Formula & Space group & System & Functional & Remark & Result \\
\hline
Ti8SiC3 & R-3m & - & MS-B86bl & - & near-Fermi-level density of states (DOS, window half-width ≈ 0.4 eV) 0.675 states/eV per atom \\
CaIr2Si & I41/amd & Pb substituting for Si, 1 in 8 & r2SCAN meta-GGA & - & near-Fermi-level density of states (DOS, window half-width ≈ 0.4 eV) 0.431 states/eV per atom \\
TiTa2Mo3 & P4/mmm & neutral Ta vacancy, 24-atom cell & r2SCAN meta-GGA & - & near-Fermi-level density of states (DOS, window half-width ≈ 0.4 eV) 1.106 states/eV per atom \\
NbV3O8 & Cm & Fe_V (site 2 of 3), 11.1% Fe substitution & r2SCAN meta-GGA & - & near-Fermi-level density of states (DOS, window half-width ≈ 0.4 eV) 0.235 states/eV per atom; spin polarisation of the electronic states near the Fermi level 62.65 %; net μ_spin per cell 14.06 μ_B; highest spin magnetic moment among all atomic sites 3.723 μ_B \\
Y2PdCu3Ga4 & P-4m2 & neutral V_Ga (site 3 of 3), 30-site supercell & r2SCAN meta-GGA & - & near-Fermi-level density of states (DOS, window half-width ≈ 0.4 eV) 0.466 states/eV per atom \\
MgLa2Rh3Ge4 & P-4m2 & - & r²SCAN+SOC & - & near-Fermi-level density of states (DOS, window half-width ≈ 0.4 eV) 0.584 states/eV per atom \\
ordered Sn0.5Si3Ge1.5C2 & Cm & neutral V_C (site 2 of 4), 42-site supercell & SCAN+rVV10 & - & near-Fermi-level density of states (DOS, window half-width ≈ 0.4 eV) 0.167 states/eV per atom \\
V4Cr2Mn3 & P-3m1 & neutral V-on-Cr antisite, 36-atom cell & HSEsol & - & near-Fermi-level density of states (DOS, window half-width ≈ 0.4 eV) 0.396 states/eV per atom \\
L12 NbIr3 & - & - & r²SCAN+SOC & - & near-Fermi-level density of states (DOS, window half-width ≈ 0.4 eV) 0.397 states/eV per atom \\
MgCuP & P63/mmc & Ga substituting for Mg, 5.56% Ga & HSE06 hybrid DFT & - & near-Fermi-level density of states (DOS, window half-width ≈ 0.4 eV) 0.079 states/eV per atom \\
MgCo6SbAs3 & P-6m2 & neutral Mg-on-Co antisite (4-fold site), 33-atom cell & r2SCAN meta-GGA & - & near-Fermi-level density of states (DOS, window half-width ≈ 0.4 eV) 0.500 states/eV per atom; spin polarisation of the electronic states near the Fermi level -4.21 %; net μ_spin per cell 13.83 μ_B; highest spin magnetic moment among all atomic sites 1.329 μ_B \\
HfPd9Bi2 & P4/mmm & neutral V_Pd (site 4 of 4), 24-site supercell & DFT (PBEsol) & - & near-Fermi-level density of states (DOS, window half-width ≈ 0.4 eV) 0.494 states/eV per atom \\
MgV2O4 & I4_1/amd & Bi_Mg, 1-in-4 replacement & HSE06 hybrid DFT & not the ground state & near-Fermi-level density of states (DOS, window half-width ≈ 0.4 eV) 0.032 states/eV per atom; spin polarisation of the electronic states near the Fermi level 99.99 %; net μ_spin per cell 17 μ_B; highest spin magnetic moment among all atomic sites 1.839 μ_B \\
CaMg8Rh4 & I4/mmm & Pd substituting for Rh, 25% Pd & PBEsol+SOC & doubtful: the average over energy may be far from the value at the Fermi level itself, and can even change the other way & near-Fermi-level density of states (DOS, window half-width ≈ 0.4 eV) 0.464 states/eV per atom \\
In2ScAg3 & P4/mmm & - & OFR2 & - & near-Fermi-level density of states (DOS, window half-width ≈ 0.4 eV) 0.473 states/eV per atom \\
MnFe5PtPd & Amm2 & Ag_Pd, 1-in-4 replacement & r²SCAN+rVV10 & - & near-Fermi-level density of states (DOS, window half-width ≈ 0.4 eV) 0.630 states/eV per atom; spin polarisation of the electronic states near the Fermi level -54.58 %; net μ_spin per cell 76.44 μ_B; highest spin magnetic moment among all atomic sites 3.823 μ_B \\
Cr3Ge & Pm-3n & Pb substituting for Cr, 1 in 24 & DFT-LDA & - & near-Fermi-level density of states (DOS, window half-width ≈ 0.4 eV) 0.844 states/eV per atom \\
titanium triselenide (TiSe3) & P2_1/m & P_Se (site 3 of 3), 1-in-24 replacement & rVV10 & - & near-Fermi-level density of states (DOS, window half-width ≈ 0.4 eV) 0.264 states/eV per atom \\
ordered Ta3W0.5Mo0.5 & I4/mmm & neutral Mo_W, 32-site supercell & r2SCAN meta-GGA & - & near-Fermi-level density of states (DOS, window half-width ≈ 0.4 eV) 1.047 states/eV per atom \\
La2Ir2ZnPd & C2/m & - & DFT (PBEsol) & - & near-Fermi-level density of states (DOS, window half-width ≈ 0.4 eV) 0.497 states/eV per atom; Voigt–Reuss–Hill shear modulus 47.29 GPa; Young's modulus (Voigt–Reuss–Hill average) 127.5 GPa; energy of mixing ΔE_mix (reference states: LaIrPd and LaIrZn, both in space group Imma) -59.79 meV/atom; Poisson's ratio (Hill) 0.348; longitudinal wave speed c_L in a polycrystal 4.054 km s⁻¹ \\
YPo & Fm-3m & Bi_Po, 25% Bi substitution & BEEF-vdW & - & near-Fermi-level density of states (DOS, window half-width ≈ 0.4 eV) 0.602 states/eV per atom \\
TiNi2Si6 & P-3m1 & - & r2SCAN meta-GGA & - & near-Fermi-level density of states (DOS, window half-width ≈ 0.4 eV) 0.341 states/eV per atom \\
Mg2VRh5B2 & P4/mbm & neutral Mg vacancy, 40-atom cell & HSE06 hybrid DFT & - & near-Fermi-level density of states (DOS, window half-width ≈ 0.4 eV) 0.224 states/eV per atom; spin polarisation of the electronic states near the Fermi level -0.07 %; net μ_spin per cell 2.648 μ_B; highest spin magnetic moment among all atomic sites 1.130 μ_B \\
HfNiCuIn & P-3m1 & Nb substituting for Hf, 1 in 8 & HSE06 hybrid DFT & - & near-Fermi-level density of states (DOS, window half-width ≈ 0.4 eV) 0.384 states/eV per atom \\
SrRhSn & P4/nmm & - & DFT (PBEsol) & - & near-Fermi-level density of states (DOS, window half-width ≈ 0.4 eV) 0.710 states/eV per atom \\
Ti2TaPt3 & Imma & Mn substituting for Ti (next to 8 Pt, 2 Ta and 2 Ti), 1 in 12 & r2SCAN meta-GGA & doubtful: the cells may be in different spin or electronic states, so their differences needn't come from the stated change & near-Fermi-level density of states (DOS, window half-width ≈ 0.4 eV) 0.659 states/eV per atom; spin polarisation of the electronic states near the Fermi level -6.04 %; net μ_spin per cell 0.525 μ_B \\
Ru5Ir2Ni3 & P3m1 & Mo_Ru (site 5 of 5), 20% Mo substitution & r2SCAN meta-GGA & - & near-Fermi-level density of states (DOS, window half-width ≈ 0.4 eV) 0.949 states/eV per atom; spin polarisation of the electronic states near the Fermi level -26.67 %; net μ_spin per cell 2.51 μ_B; highest spin magnetic moment among all atomic sites 0.828 μ_B \\
Rh2PtNi & P4/mmm & Al_Ni, 1-in-8 replacement & DFT (PBEsol) & - & near-Fermi-level density of states (DOS, window half-width ≈ 0.4 eV) 1.394 states/eV per atom; spin polarisation of the electronic states near the Fermi level -16.81 %; net μ_spin per cell 10.99 μ_B; highest spin magnetic moment among all atomic sites 0.757 μ_B \\
Ba3Ir4In4 & I-42m & - & BEEF-vdW & - & near-Fermi-level density of states (DOS, window half-width ≈ 0.4 eV) 0.704 states/eV per atom \\
Hf4AlGe7 & C2 & neutral Ge_Al, 48-site supercell & HSE06 hybrid DFT & - & near-Fermi-level density of states (DOS, window half-width ≈ 0.4 eV) 0.176 states/eV per atom \\
WSn3S5Se3 & Cm & Bi_S (site 1 of 3), 1-in-10 replacement & HSE03 & - & near-Fermi-level density of states (DOS, window half-width ≈ 0.4 eV) 0.188 states/eV per atom \\
Hf4CN2 & I-4m2 & Cl substituting for N (site 1 of 2), 1 in 10 & DFT (PBEsol) & - & near-Fermi-level density of states (DOS, window half-width ≈ 0.4 eV) 0.465 states/eV per atom \\